Calculated properties

compound & symmetry & functional & remark & TiPN$_3$–SnPN$_3$ mixing energy (Amm2 endmembers as reference) [meV per atom] \\
\hline
TiSnP$_2$N$_6$ & Imm2 & HSE06 & doubtful: it includes the strain energy of another functional's geometry & 17.00 \\